Task: estimate the r²SCAN result for the (110) face of 3C-AlN (9.3 Å film).
Answer: mean distance to the nearest neighbour 1.840 Å, distance between the film's outermost nuclei 7.683 Å and shortest distance between two atoms 1.779 Å

Q: What does GGA-PBEsol give for Cd$_2$SiO$_4$ (Pbam)?
A: The volume is 10.8 Å³/atom.

Task: estimate the r²SCAN result for ordered SnTe$_{0.25}$S$_{0.75}$ (Pm-3m).
Answer: volume 26.6 Å³/atom

Q: What does r2SCAN+D3(BJ)-ATM give for the (010) surface of Si4CGe3 (Cm) (5.5 Å film)?
A: The density of states within about 0.2 eV of the Fermi level is 0.271 states/eV per atom.

Q: What does GGA-PBE give for Hf substituting for Ta (3-fold site) in Ta2Nb2C3 (R3m) (1 in 8)?
A: The density of states within about 0.4 eV of the Fermi level is 0.363 states/eV per atom.

Task: estimate the GGA-PBE result for MgSc$_3$Ag$_4$ (Im-3m).
Answer: transverse speed of sound in a polycrystal 2.140 km/s and elastic Debye temperature 263.5 K

Q: What does GGA-PBEsol give for a neutral O vacancy (next to 3 Al and 1 Sc) in ScAl3O6 (Cm) (30-atom cell, from the pure elements)?
A: The formation energy is 6.59 eV.

Q: What does GGA-PBEsol give for the (100) surface of rutile VO2 (P42/mnm) (4.6 Å film) (remark: doubtful)?
A: The density of states within about 0.2 eV of the Fermi level is 0.979 states/eV per atom.

Q: What does r²SCAN give for Cs2SiF6 (Fm-3m)?
A: The lattice constant a is 8.866 Å.
In the lab, it shows a = 8.89 Å (K2PtCl6 type (J1_1)).

Q: What does GGA-PBEsol give for AuPTeI (Pmc2$_1$)?
A: The density is 7.464 g/cm³, the mean distance to the nearest neighbour is 2.642 Å, the lattice constant a is 3.888 Å, the lattice constant b is 4.385 Å, the lattice constant c is 12.59 Å and the mean distance from Te to its 3 nearest neighbours is 2.623 Å.

Q: What does GGA-PBE give for ordered Al$_{0.25}$In$_{0.75}$ (Pm-3m)?
A: The volume is 25.1 Å³/atom.

Task: estimate the PET-OMAD-S (machine-learned potential) result for Ge$_3$As$_4$ (P-43m).
Answer: bulk modulus 48 GPa

Q: What does MACE-MPA-0 (machine-learned potential) give for ordered Na$_{0.5}$Li$_{0.5}$TaO$_3$ (R3)?
A: The volume is 11.7 Å³/atom.

Q: What does DFT-LDA give for a sheet of Sn2S3Se (Pmn21) (1 layer)?
A: The formation energy is -0.44 eV/atom.

Q: What does rev-vdW-DF2 give for a neutral native Br interstitial in FeBr$_3$ (R-3) (32-atom cell)?
A: The largest shift of a host atom is 1.267 Å.

Q: What does PBE+D3 give for a C atom occupying a N lattice site (site 2 of 4) in GeSi$_2$N$_4$ (P2$_1$/m) (1 in 16)?
A: The net spin moment of the cell is 0.999 μB and the largest spin moment on one atom is 0.363 μB.

Task: estimate the PBEsol+D3 result for an As atom occupying a P lattice site in AlP (Imm2) (under -1% of biaxial strain in the (110) plane, 1 in 16) (remark: doubtful: it includes the strain energy of another functional's geometry).
Answer: substitution energy 0.30 eV

Task: estimate the GGA-PBE result for the (11-20) face of Ge$_5$Si$_2$C$_3$ (R3m) (6.9 Å film).
Answer: electron affinity 4.32 eV

Task: estimate the GGA-PBEsol result for a Ti atom occupying a Nb lattice site in ordered LiTa$_{0.5}$Nb$_{0.5}$O$_3$ (R3) (1 in 4).
Answer: lattice constant a 5.129 Å, lattice constant c 13.77 Å, mean distance from the doped site to its 6 nearest neighbours 1.970 Å and change in volume per atom -0.489 %

Task: estimate the GGA-PBEsol result for a neutral vacant Li site in orthorhombic Li$_2$NiO$_2$ (45-atom cell, from the pure elements).
Answer: formation energy 2.46 eV

Q: What does r²SCAN give for the (001) face of rock-salt CsCl (3.5 Å film)?
A: The electron affinity is 0.73 eV.

Q: What does GGA-PBEsol give for the (11-20) face of LiYGa$_4$ (P-6m2) (8.7 Å film)?
A: The density of states within about 0.2 eV of the Fermi level is 0.582 states/eV per atom.

Q: What does WC give for the (10-10) face of FeCo$_2$Si$_6$ (P-3m1) (9.8 Å film) (remark: doubtful)?
A: The work function is 4.70 eV.

Task: estimate the GGA-PBEsol result for the (11-20) face of ordered Ge$_{0.25}$Si$_{0.75}$ (P3m1) (7.7 Å film, hydrogen-capped).
Answer: distance between the film's outermost nuclei other than H 5.818 Å and shortest distance between two atoms other than H 2.344 Å